binary-encounter-Bethe (BEB) theory on G0W0 levels//ωB97X-D3(BJ) predicts that gaseous SiF3Cl (name: chlorotrifluorosilane) (remark: not checked against measurements) has a 15 eV total electron ionisation (EI) cross-section of 0.215 Å², a 20 eV total electron ionisation (EI) cross-section of 1.44 Å², a 30 eV total electron ionisation (EI) cross-section of 4.17 Å², a 50 eV total electron ionisation (EI) cross-section of 6.98 Å², a 70 eV total electron ionisation (EI) cross-section of 8.02 Å² and a 100 eV total electron ionisation (EI) cross-section of 8.34 Å².